At the LDA+U level, Co<sub>2</sub>CuLi<sub>3</sub>O<sub>6</sub> (C2/m, monoclinic) (remark: doubtful) shows a largest spin moment on one atom of 2.793 μB.